Calculated properties

r2SCAN on HSE06 geometries predicts that Ca on Zr's site next to Ti on Zr's site in monoclinic ZrO2 (P21/c) (charge -1, spin 1/2, about C1 symmetry, nucleus: Zr with 7 O at 2.05 to 2.22 Å, 2.2 Å from the atom with the most spin) (remark: this charge is never the stable one) has an e²qQ/h (⁹¹Zr) of -22.9 MHz and a Voronoi atomic spin population ρ of -0.006 electrons.
HSE06 hybrid DFT gives N substituting for O neighboring W substituting for Hf (N_O–W_Hf) in HfZrO4 (Pc, No. 7) (polar orthorhombic phase, Hf and Zr in alternate (001) planes, charge -1, spin 1, on the O site with 2 Hf and 2 Zr at a mean 2.19 Å, about C1 symmetry, nucleus: Zr with 6 O at 2.07 to 2.27 Å and 1 N at 2.09 Å, 3.4 Å from the atom with the most spin) (remark: not checked against measurements) an e²qQ/h (⁹¹Zr) of 29.1 MHz and an EFG asymmetry (Vxx − Vyy)/Vzz of 0.50.